Compound; Space group; System; Theory; Remark; Result
O interstitial in amorphous In-Ga-Zn-O (In:Ga:Zn = 10:1:1); -; at a site where it rests at charge 0 as a peroxide ion, with O bonded to Ga at 1.86 Å, In at 2.40 Å, and O bonded to Zn at 2.19 Å, In at 2.20 Å, In at 2.22 Å, Fermi level at the conduction band minimum, against ½O2; hybrid DFT (HSE06); "a learned potential made the glass; not checked against measurements, and a related check on crystals missed; a single hole may be bound too weakly; one site in one model"; formation energy (charge -1) -0.07 eV
initial complex formed between TiF4 and N2H4 in the gas phase before protolytic cleavage to Ti(NH2NH)F3 and HF; -; singlet state; ωB97X-D3(BJ); -; "H-F distance (bond that the reaction forms) 2.18 Å; H-F Mayer bond order (bond that the reaction forms) 0.02"
monoclinic GaAl7N8; Cm; chromium interstitial defect (Cr_{i}), ordered phase of the alloy; r²SCAN with HSE06 band edges; "a lower state may be missing; less sure for a partly filled d or f shell; an unsure finite-size correction; the host's gap may be too narrow"; "transition level above valence band (+3/+2) 1.93 eV; transition level below conduction band (+3/+2) 3.30 eV; transition level above valence band (+2/+1) 2.85 eV; transition level below conduction band (+2/+1) 2.38 eV"
alpha-germanium; -; tin–hydrogen complex (Sn_{Ge}–H_{i}), total magnetic moment 1 μB for q = 0 and 0 μB for q = -1; HISS; "one charge is never the lowest (negative U); such values missed their lab check"; "vertical emission energy if radiative (electron capture at charge 0) 0.53 eV; vertical photoionization energy (electron release from charge -1) 0.79 eV; vertical emission energy if radiative (hole capture at charge -1) 0.27 eV; vertical photoionization energy (hole release from charge 0) 0.53 eV"
gas-phase ligand exchange between InCl3 and SiH2Cl2 to form InHCl2 and SiHCl3; -; -; ωB97X-D3(BJ); -; "In-Cl distance (reacting bond in the first reactant) 2.28 Å; In-Cl Mayer bond order (reacting bond in the first reactant) 1.06; Hirshfeld charge on the In in the first reactant 0.67 e; Si-H distance (reacting bond in the second reactant) 1.47 Å; Si-H Mayer bond order (reacting bond in the second reactant) 0.94; Hirshfeld charge on the Si in the second reactant 0.35 e"
HfZrO4; Pc; vacancy of Hf, polar orthorhombic phase, Hf and Zr in alternate (001) planes, charge -1, spin 1/2, about C1 symmetry, nucleus: Zr with 7 O at 2.04 to 2.29 Å, 5.12 Å from the atom with the most spin; hybrid DFT (HSE06); "the state is in doubt; the isotropic part is numerically unsure by about 3 MHz; the isotropic part lacks core polarization"; isotropic ⁹¹Zr hyperfine coupling a -0.40 MHz
GaF3(01-12) at its fivefold site; -; reaction Ga* + F* + Hhfac(g) → Ga(hfac)* + HF(g) at a top Ga atom (originally bonded to 5 F), 2.01 nm² cell; rev-vdW-DF2//r²SCAN+rVV10; not checked against measurements; reaction energy of the ligand's uptake -0.60 eV
hexagonal indium nitride (InN); P63mc; intrinsic I2 fault on the (0001) plane, biaxially stretched by 2% in the plane; PBEsol on r²SCAN geometries; -; step in an electron's potential energy across the fault (going towards the cation face) -0.233 eV
baddeleyite-type hafnium oxide; -; strontium on the hafnium site (Sr_{Hf}), spin-polarized, total moment 0 μB at charge state 0 and 1 μB at charge state -1, not the lowest-energy structure but a metastable one at charge state -1; DD-r²SCAN; one charge is never the lowest (negative U); "mass-weighted displacement ΔQ between the charge states (0/-1) 6.66 amu^½ Å; largest displacement of an atom between the charge states (0/-1) 1.10 Å"
diamond cubic Si; Fd-3m; Y on Si's site, net spin 0 μB at charge +1 and 1 μB at charge 0; DD-r²SCAN; such values missed their lab check; emission width at 0 K (electron capture at charge +1) 0.03 eV
process CHI3(g) + e⁻ → CI3(g) + H⁺(g) + 2e⁻; -; -; B2GP-PLYP-D3(BJ)//ωB97X-D3(BJ); this method's mean absolute error is over its lab check's limit; thermochemical threshold energy at 0 K 17.37 eV
2H-WSe2; P63/mmc; Ge on Se's site; r²SCAN+rVV10; -; "Bader charge of the Ge atom (defect charge -1) -0.14 e; Bader charge of the Ge atom (defect charge -2) -0.21 e"
a-In-Zn-O (cation ratio In:Zn = 1:5); -; "O atom (neighbours Zn at 1.91 Å (which has 3 O), Zn at 2.01 Å (3 O), In at 2.18 Å (5 O), In at 2.26 Å (5 O); 2.08 Å from the defect) at an O vacancy holding one H (charge -1; as H on metal; the missing O was bonded to 1 In and 3 Zn; nearest metals Zn at 1.8 Å, Zn at 2.2 Å, In at 2.3 Å, Zn at 2.5 Å and Zn at 3.1 Å)"; DFT (r2SCAN); "such values missed their lab check; a learned potential made the glass; it may ionize in a larger cell; metals trap two of the electrons, and in HSE06 such forms are almost never as stable as charge +1"; "quadrupole coupling C_Q of ¹⁷O 2.44 MHz; field-gradient asymmetry η 0.31"
Y,Si-codoped polar orthorhombic (Pca2_1) HfO2 with Y on 6.25% and Si on 3.12% of the cation sites and compensating vacancies on 1.56% of the O sites; -; cell relaxed to zero stress, single Hf29Y2SiO63 SQS, all units switched together through Pbcm, oxygen penetrating the cation planes; r²SCAN+rVV10; -; "volume per cation site (at the transition state) 32.58 Å³; computed band gap (at the transition state) 4.2 eV"
InGaZnO4 (amorphous, quench rate = 3 K/ps); -; "O atom (neighbours Ga at 1.88 Å (which has 4 O), Zn at 2.00 Å (3 O), Zn at 2.10 Å (4 O), In at 2.18 Å (5 O); 2.97 Å from the defect) at an O vacancy (charge +2; the missing O was bonded to 1 In, 1 Ga and 2 Zn; nearest metals Zn at 2.2 Å, In at 2.5 Å, Ga at 2.7 Å, Zn at 3.0 Å and In at 3.5 Å), spectral broadening 1 eV, measured ZnO peak used as the energy calibration standard"; r²SCAN with a full core hole; "such values missed their lab check; a learned potential made the glass; includes a lasting rearrangement of the glass"; peak energy of the O K-edge absorption (5th of 5 peaks) 545.5 eV
an isolated pair of neutral Ne and W atoms; -; lowest electronic state found, the interaction energy over the bare nuclei's repulsion; scalar-relativistic r²SCAN; "not checked against measurements; lacks spin-orbit coupling, which matters here"; "screening function (2.4 Å apart) 9.42e-05; screening function (2.6 Å apart) 5.3e-05; screening function (2.8 Å apart) 2.85e-05; screening function (3 Å apart) 1.39e-05"